{"formula": "indium zinc oxide (amorphous, 1 In per 3 Zn)", "case": "Zn atom (bonded to 5 O; 3.05 Å from the defect) at interstitial H (charge +1; as a hydroxyl; nearest metals Zn at 2.2 Å, Zn at 2.3 Å, In at 2.7 Å, In at 2.8 Å and Zn at 2.9 Å)", "xc": "HSE06 on r²SCAN geometries", "remark": "such values missed their lab check; a learned potential made the glass; the sign means little, as η is near 1", "⁶⁷Zn quadrupolar coupling constant C_Q [MHz]": 28.0}
{"formula": "indium gallium oxide (amorphous, 2 In per 1 Ga)", "case": "In atom (with a share of the trapped electrons; neighbours O at 2.15, 2.23, 2.24, 2.27 and 2.31 Å; nearest metal In at 2.79 Å; 1.99 Å from the defect) at an O vacancy (charge 0; the missing O was bonded to 3 In and 1 Ga; nearest metals In at 1.7 Å, In at 2.0 Å, Ga at 2.2 Å, In at 2.7 Å and Ga at 3.3 Å)", "xc": "HSE06 ΔSCF on r²SCAN geometries", "remark": "not checked against measurements; a learned potential made the glass; includes a lasting rearrangement of the glass", "ΔBE(In 3d) relative to the In mean in the defect-free film [eV]": 0.00}